{"compound": "gas-phase dissociation MgCl(NEtMe) → Mg(NEtMe) + Cl", "method": "PBE0-D3(BJ)//ωB97X-D3(BJ)", "remark": "not checked against measurements", "bond dissociation energy at 0 K [eV]": 4.75}
{"compound": "gas-phase ligand exchange W((CH3)3CN)2(N(CH3)2)2 + Si2H6 → WH((CH3)3CN)2(N(CH3)2) + CH3N(CH3)SiH2SiH3", "method": "ωB97M-V//ωB97X-D3(BJ)", "remark": "not checked against measurements", "activation enthalpy at 298 K (from separated reactants, singlet path) [kJ/mol]": 39.1}
{"compound": "W replacing Hf near the interface of amorphous HfO2 on a single WS2 layer", "system": "site in the amorphous HfO2 film, 2.2 Å off interface 1, CN = 7 (O)", "method": "HSE06+D3(BJ)", "remark": "one site in one model; its depth differs with its charge", "net spin moment (charge state +2) [μB]": 0.00, "length of the W atom's shortest bond, to O (charge state +2) [Å]": 1.770, "intrinsic atomic orbital (IAO) charge of the W atom (charge state +2) [e]": 2.00}
{"compound": "3C-SiC", "space_group": "F-43m", "system": "S migration by the interstitial mechanism, path: the lowest for long-range travel, charge +2", "method": "GGA-PBEsol", "remark": "not checked against measurements", "migration barrier [eV]": 2.03, "migration volume (positive if pressure raises the barrier) [Å³]": -2.8, "slope of the migration barrier with tensile biaxial strain in the (001) plane (minimum over orientations) [meV/%]": -63, "slope of the migration barrier with tensile biaxial strain in the (001) plane (maximum over orientations) [meV/%]": 146, "slope of the migration barrier with tensile strain under uniaxial stress along [110] (minimum over orientations) [meV/%]": -95, "slope of the migration barrier with tensile strain under uniaxial stress along [110] (maximum over orientations) [meV/%]": 94}
{"compound": "the gas-phase protolysis Hf(OH)2I2 + H2O → Hf(OH)3I + HI", "method": "ωB97X-D3(BJ)", "reaction entropy at 298 K and 1 bar [J/(mol K)]": 10.7, "zero-point contribution to the reaction enthalpy [kJ/mol]": -12.0}
{"compound": "a-Ga-Zn-O (cation ratio Ga:Zn = 1:2)", "system": "Ga atom (bonded to 4 O; 3.60 Å from the defect) (the lower in coupling of 2 such) at an O vacancy holding one H (charge +1; as H on metal; the missing O was bonded to 1 Ga and 3 Zn; nearest metals Ga at 1.8 Å, Zn at 2.3 Å, Zn at 2.4 Å, Zn at 2.5 Å and Zn at 3.6 Å)", "method": "HSE06 on r2SCAN geometries", "remark": "such values missed their lab check; a learned potential made the glass; the sign means little, as η is near 1", "quadrupole coupling C_Q of ⁷¹Ga [MHz]": -10.1}
{"compound": "gaseous Zr(NH2)2(NMe2)2", "system": "name: diamidobis(dimethylamido)zirconium", "method": "G0W0@ωB97X-D3(BJ)//ωB97X-D3(BJ)", "remark": "not checked against measurements", "binding energy of occupied level 7 (counted from the highest, with levels of like energy grouped) [eV]": 12.9, "binding energy of occupied level 8 (counted from the highest, with levels of like energy grouped) [eV]": 13.7, "binding energy of occupied level 9 (counted from the highest, with levels of like energy grouped) [eV]": 14.9, "binding energy of occupied level 10 (counted from the highest, with levels of like energy grouped) [eV]": 15.3, "binding energy of occupied level 11 (counted from the highest, with levels of like energy grouped) [eV]": 15.4, "binding energy of occupied level 12 (counted from the highest, with levels of like energy grouped) [eV]": 15.6}
{"compound": "a-In-Zn-O (cation ratio In:Zn = 1:2)", "system": "O atom (bonded to 1 In and 3 Zn; 2.89 Å from the defect) at an O vacancy holding one H (charge +1; as H on metal; the missing O was bonded to 4 Zn; nearest metals Zn at 1.9 Å, Zn at 1.9 Å, Zn at 2.0 Å, Zn at 2.5 Å and Zn at 3.5 Å)", "method": "r²SCAN", "remark": "such values missed their lab check; a learned potential made the glass", "quadrupole coupling C_Q of ¹⁷O [MHz]": 2.01, "field-gradient asymmetry η": 0.32}
{"compound": "orthorhombic NiSi", "space_group": "Pnma, #62", "system": "vacancy-mediated Be diffusion, at a Si lattice site with a paired Si vacancy, cell axes ordered b < a < c, rich limits bounded by the pure elements or by spontaneously forming vacancies, no competing compounds included", "method": "optB86b-vdW on r2SCAN geometries", "remark": "the same calculation in r2SCAN missed its lab check; diffusion in real samples may be far faster", "activation energy of diffusion with equilibrium vacancies (Ni-rich) [eV]": 1.82, "activation energy of diffusion with equilibrium vacancies (Si-rich) [eV]": 2.81}
{"compound": "polar Pca2₁ HfO2 with cation-site fractions of 3.12% Ba and 3.12% W", "system": "stress-free boundary conditions, one quasirandom Hf30BaWO64 simulation cell, whole-cell polarization switching that swaps polar and spacer layers", "method": "r2SCAN+rVV10", "remark": "this method missed its lab check; real films switch at far lower fields", "intrinsic coercive field from the path's steepest slope (forward) [MV/cm]": 10.2, "intrinsic coercive field from the path's steepest slope (backward) [MV/cm]": 11.8}
{"compound": "CH3/Si(111) at full coverage, one CH3 per surface Si atom", "system": "one impact of a neutral 25 eV Ar atom, perpendicular incidence, target point 0.1 Å from the highest Si, line 0.96 Å from H lying 2.3 Å above the top and 0.99 Å from H lying 2.3 Å above the top, substrate at 0 K", "method": "RPBE on r2SCAN geometries", "remark": "not checked against measurements; a longer run might end differently; one trajectory, not a mean", "lasting energy change (of the relaxed slab and whatever left it, at rest, over the untouched slab and the free projectile) [eV]": 5.76}
{"compound": "adsorbate-free Mo(110)", "system": "one impact of a neutral 75 eV Ar atom, normally incident on a substrate at 0 K, aimed 0.1 Å off the center of the widest hollow among the outermost atoms, along a line 1.56 and 1.72 Å from two top-layer molybdenum atoms, depths from the outermost substrate atom, negative on the vacuum side", "method": "r2SCAN molecular dynamics", "remark": "one trajectory, not a mean", "distance from the projectile to its nearest atom (at 305.7 fs) [Å]": 4.54}
{"compound": "hexagonal La2O3", "space_group": "P-3m1", "system": "F on O's site next to Sr on La's site, charge +1, spin 1/2, on the O site with 6 La at a mean 2.73 Å, about C1 symmetry, nucleus: La with 7 O at 2.29 to 2.82 Å, 2.82 Å from the atom with the most spin", "method": "PBEsol on HSE06 geometries", "remark": "a lower, rearranged state exists; the isotropic part lacks core polarization", "isotropic ¹³⁹La hyperfine coupling a [MHz]": -18.8, "axial ¹³⁹La hyperfine coupling b (A∥ = a + 2b) [MHz]": 7.13}
{"compound": "one C atom on free-standing graphene with a divacancy rebuilt as three pentagons and three heptagons", "method": "RPBE-D3(0) on r2SCAN+rVV10 geometries", "remark": "barely checked against measurements", "binding energy (at its deepest site, against the free atom, positive if bound) [eV]": 3.93, "energy relative to an adatom on the pristine sheet (at its deepest site) [eV]": -2.79}
{"compound": "ferroelectric orthorhombic HfO2", "system": "Y on the Hf site (Y_Hf), charge +1, spin 1, about C1 symmetry, nucleus: Hf with 7 O at 2.02 to 2.18 Å, 2.18 Å from the atom with the most spin", "method": "HSE", "remark": "a lower, rearranged state exists; the defect's images may have set the spin's place; the electron may be partly the host's own; the isotropic part lacks core polarization", "isotropic ¹⁷⁷Hf hyperfine coupling a [MHz]": -14.7, "axial ¹⁷⁷Hf hyperfine coupling b (A∥ = a + 2b) [MHz]": -0.37}
{"compound": "decomposition of TaCl* to Ta* and Cl* on the (110) surface of Al3Ta, Al-terminated and precovered with 17.2 Al per nm²", "system": "simulation cell of 1.4 nm² in the surface plane", "method": "RPBE//rev-vdW-DF2", "remark": "the surface itself rearranges; an adsorbed state may be short-lived; a lower path, on which other bonds change too, may exist; the top lies below the separated reactants or products", "reverse activation barrier from the separately adsorbed products [eV]": -0.03}
{"compound": "F-adsorbed HfN(100) (θ = 14.7 F/nm², initially adsorbate-free surface)", "system": "reaction F(g) → F(surface), lateral cell area of 0.81 nm²", "method": "rev-vdW-DF2//r2SCAN+rVV10", "remark": "not checked against measurements; a rebuilt layer, which a real surface needn't reach; r2SCAN+rVV10's magnetism here may be an artefact", "mean reaction energy (from zero up to this coverage) [eV]": -5.82}
{"compound": "hexagonal ZrB2", "space_group": "P6/mmm, #191", "system": "dissolved Y, chemical potentials bounded by the elemental phases or spontaneous vacancy formation, competing compounds not considered", "method": "RPBE on r2SCAN geometries", "remark": "the same calculation in r2SCAN missed its lab check; may not be converged with the cell's size; this route is in doubt", "equilibrium activation energy of diffusion by Zr vacancies, from its most stable site (Zr-rich) [eV]": 10.95, "equilibrium activation energy of diffusion by Zr vacancies, from its most stable site (B-rich) [eV]": 7.97}
{"compound": "reaction AlH(CH3)2* → Al(CH3)2* + H* on Al-terminated θ-CuAl2(001) precovered with 2.2 Me-amd per nm²", "system": "1.83 nm² cell, Me-amd: N,N'-dimethylacetamidinate", "method": "RPBE//rev-vdW-DF2", "remark": "this method puts whole depositions too far uphill; the layer has a lower arrangement that the search missed", "reaction energy (each species adsorbed separately) [eV]": 0.51}
{"compound": "the gas-phase protolysis SnCl4 + HN(CH3)2 → Sn(N(CH3)2)Cl3 + HCl", "method": "ωB97X-D3(BJ)", "reaction entropy at 298 K and 1 bar [J/(mol K)]": -5.8, "zero-point contribution to the reaction enthalpy [kJ/mol]": -13.0}
{"compound": "diamond-cubic Ge", "space_group": "Fd-3m", "system": "Au on Ge's site, at the measured lattice, charge -2, spin 1/2, about Cs symmetry, nucleus: Ge with 4 Ge at 2.45 to 2.46 Å, 7.94 Å from the atom with the most spin, mean of 2 alike", "method": "r2SCAN on HSE06 geometries", "remark": "sensitive to the k-mesh", "net spin on the atom (in its Voronoi cell) [electrons]": 0.024}
{"compound": "cubic CuZn", "space_group": "Pm-3m, #221", "system": "under (112)[-1-11] shear, all other stress components relaxed", "method": "r²SCAN", "remark": "so low a stress is rough, and there may be a later peak", "true shear stress (at 1.4% shear strain) [GPa]": 0.16, "true shear stress (at 3.5% shear strain) [GPa]": 0.43, "true shear stress (at 4.4% shear strain) [GPa]": 0.52, "true shear stress (at 5.2% shear strain) [GPa]": 0.59, "true shear stress (at 5.7% shear strain) [GPa]": 0.61, "true shear stress (at 6.1% shear strain) [GPa]": 0.59}
{"compound": "the aqueous cleavage of the Si-P bond of SiH2(OH)-PH2 (a cluster model of phosphorus-doped silicon) by water (helped by H3PO4)", "system": "3 further explicit waters, etchant at 1 mol/L, associative path", "method": "PBE0-D3(BJ)/SMD//B3LYP-D4", "remark": "this method missed its lab check; in ωB97M-V/SMD it lies below a neighboring minimum, so is no barrier from that side", "Gibbs energy of the third transition state relative to the separated reactants (Si-P breaks and 4 H transfers, 25 °C) [kJ/mol]": 35.2}
{"compound": "amorphous SiO2 with 4.1 OH per nm²", "system": "band of the symmetric C-H stretch of CH3 bonded to N (2 modes per cell) at the reacting site before the step O-H* + (O)2Hf(NEtMe)2* → (O)3Hf(NEtMe)* + HNEtMe (earlier: Hf(NEtMe)4 binds at O-H and loses NEtMe as HNEtMe, then the grafted group loses NEtMe as HNEtMe to another O-H), 1.5 nm² cell", "method": "r2SCAN+rVV10", "remark": "not checked against measurements; one small patch, and a learned potential made the glass", "infrared intensity (per cell, field normal to the surface) [km/mol]": 100}
{"compound": "cubic Ni", "space_group": "Fm-3m, #225", "system": "free-standing 0.2 nm thick (111) film, 1 monolayer", "method": "r2SCAN on rescaled PBEsol geometries", "largest atomic magnetic moment [μB]": 1.03, "net sum of the atomic magnetic moments (per 1-atom cell) [μB]": 1.03}
{"compound": "cubic OsSi", "space_group": "Pm-3m, #221", "system": "free-standing 0.56 nm diameter [111] nanowire, 10-atom Os5Si5 repeat unit", "method": "RPBE on rescaled r2SCAN geometries", "remark": "not checked against measurements; partly reconstructed from the ideal cut", "excess energy over the bulk crystal (0 K) [eV/atom]": 1.284, "excess energy per nominal surface area (0 K) [J/m²]": 2.24}
{"compound": "hydrogenated amorphous silicon-carbon alloy (a-SiC:H) with 42 at.% H (model composition Si40C44H60)", "system": "reaction Si-C + HCl → Si-Cl + H-C of one molecule with one Si-C bond, at one typical 1.88 Å bond of the attacked SiC4 unit, leaving-group C attached to 2 H and 2 Si, its other bonds at 107°, 108° and 111° to this one", "method": "transition-state theory on r2SCAN+rVV10", "remark": "not checked against measurements; the glass is a bond-switching model; no tunnelling or back reaction", "log10 of the prefactor in s⁻¹ (including the zero-point term, 900 °C)": 11.9}
{"compound": "the second intermediate in the aqueous cleavage of the Si-O bond of Si(OH)3-OB(OH)2 (a cluster model of borosilicate glass) by HF with HCl", "system": "3 further explicit waters, etchant at 1 mol/L, its parts already together, associative path; at this point: adduct", "method": "B3LYP-D4/C-PCM", "Si-O distance (bond to the leaving group) [Å]": 1.938, "Si-F distance (new bond) [Å]": 1.684, "angle between the new bond and the bond to the leaving group [degrees]": 179}
{"compound": "cubic Y2O3", "system": "F–Al complex (F_O–Al_Y), q = -1, 6-fold coordinated Y site, host Y–O bond lengths 2.25–2.33 Å", "method": "r²SCAN", "Bader charge of O (one atom 2.0 Å from the defect's centre) [e]": -1.58, "Bader charge of O (one atom 2.2 Å from the defect's centre) [e]": -1.58, "Bader charge of O (one atom 2.5 Å from the defect's centre) [e]": -1.59, "Bader charge of O (one atom 2.6 Å from the defect's centre) [e]": -1.43, "Bader charge of O (one atom 2.7 Å from the defect's centre) [e]": -1.44, "Bader charge of Y (mean over 2 atoms 3.3 Å from the defect's centre) [e]": 2.21}
{"compound": "H interstitial near the interface between HfO2/SiO2 and Si0.75Ge0.25(001) strained to Si", "system": "0.6 Å into the Si0.75Ge0.25 from interface 1, the upper (001) face of Si0.75Ge0.25 against SiO2, bonded to 2 Si at charge +1, bonded to 1 Si at charge -1", "method": "HSE", "remark": "one site in one model; a metastable level; this method missed its lab check", "transition level above valence band of Si0.75Ge0.25 (+1/0) [eV]": 0.73, "transition level below conduction band of Si0.75Ge0.25 (+1/0) [eV]": 0.18, "transition level above valence band of amorphous SiO2 (+1/0) [eV]": 4.95, "transition level below conduction band of amorphous SiO2 (+1/0) [eV]": 2.52, "transition level above valence band of amorphous HfO2 (+1/0) [eV]": 4.19, "transition level below conduction band of amorphous HfO2 (+1/0) [eV]": 1.37}
{"compound": "2H-WSe2", "system": "P–O complex (P_Se–O_Se), 2H polytype, at the measured lattice, charge 0, C1 symmetry, local vibrational mode: the 2nd highest of 7", "method": "r²SCAN", "harmonic wavenumber [cm-1]": 493, "harmonic wavenumber (¹⁸O in place of ¹⁶O at the defect's O) [cm-1]": 466}
{"compound": "β-Ga2O3", "system": "P on the O site (P_O), 3-fold Ga-coordinated O site, mean distance 1.91 Å, total magnetic moment 1 μB for q = 0 and 0 μB for q = -1", "method": "r2SCAN + one-dimensional multiphonon theory with HSE06 coupling", "remark": "one charge is never the lowest (negative U); the host also self-traps holes; other routes probably dominate; such values missed their lab check badly, and real capture can be far faster", "direct multiphonon capture cross-section at 300 K (hole capture at charge -1) [cm²]": 2.1e-16}